Computed values

CaGeSi [R3̄m, No. 166] was studied in r2SCAN meta-GGA, where its mean Bader effective charge Q_B of Ca equals 1.37 e, its mean Bader effective charge Q_B of Ge equals -0.66 e and its mean Bader effective charge Q_B of Si equals -0.70 e. C4H14N2O11S2U [C2/c] was studied in r2SCAN+rVV10 shifted to the HSE06 gap, where its static refractive index n(0) equals 1.65, its high-frequency relative permittivity equals 2.73, its real refractive index (589 nm) equals 1.67, its long-wavelength refractive-index anisotropy equals 0.061, its birefringence Δn at 589 nm equals 0.058 and its Abbe coefficient equals 42.